1. InGaZnO4 in the amorphous phase, Ga atom (bonded to 6 O; 3.92 Å from the defect) at interstitial H (charge +1; as a hydroxyl; nearest metals Ga at 2.3 Å, In at 2.6 Å, Ga at 2.6 Å, Zn at 2.7 Å and Ga at 2.9 Å): HSE06 on r2SCAN geometries (remark: such values missed their lab check; a learned potential made the glass) ⁷¹Ga quadrupole coupling C_Q (eQV_zz/h) -7.1 MHz
2. Ga2O3 in the amorphous phase, Ga atom (bonded to 5 O; 3.73 Å from the defect) at interstitial H (charge +1; as a hydroxyl; nearest metals Ga at 2.4 Å, Ga at 2.5 Å, Ga at 2.6 Å, Ga at 2.6 Å and Ga at 2.7 Å): HSE06 on r2SCAN geometries (remark: such values missed their lab check; a learned potential made the glass) ⁷¹Ga quadrupole coupling C_Q (eQV_zz/h) 15.2 MHz
3. amorphous mixed oxide of indium, gallium and zinc in the atomic proportions 2:2:1, Ga atom (bonded to 5 O; to 4 O without the defect; 2.37 Å from the defect) at interstitial H (charge +1; as a hydroxyl; nearest metals Ga at 2.4 Å, In at 2.6 Å, In at 2.7 Å, In at 3.0 Å and Ga at 3.3 Å): HSE06 on r2SCAN geometries (remark: such values missed their lab check; a learned potential made the glass; includes a lasting rearrangement of the glass) ⁷¹Ga quadrupole coupling C_Q (eQV_zz/h) -16.2 MHz
4. amorphous mixed oxide of indium, gallium and zinc in the atomic proportions 1:3:2, Ga atom (bonded to 3 O and 1 H; to 4 O without the defect; 1.74 Å from the defect) at an O vacancy holding one H (charge +1; as H on metal; the missing O was bonded to 1 In and 2 Ga; nearest metals Ga at 1.9 Å, Ga at 1.9 Å, In at 2.7 Å, Zn at 3.4 Å and In at 3.5 Å): HSE06 on r2SCAN geometries (remark: such values missed their lab check; a learned potential made the glass) ⁷¹Ga quadrupole coupling C_Q (eQV_zz/h) 28.6 MHz
5. amorphous mixed oxide of indium, gallium and zinc in the atomic proportions 1:2:1, Ga atom (bonded to 5 O; 2.95 Å from the defect) at interstitial H (charge -1; as a hydroxyl; nearest metals Ga at 2.4 Å, In at 2.5 Å, Ga at 2.8 Å, Ga at 2.9 Å and In at 3.0 Å): HSE06 on r2SCAN geometries (remark: such values missed their lab check; a learned potential made the glass; it may ionize in a larger cell; metals trap two of the electrons, and in HSE06 such forms are almost never as stable as charge +1; includes a lasting rearrangement of the glass) ⁷¹Ga quadrupole coupling C_Q (eQV_zz/h) -16.1 MHz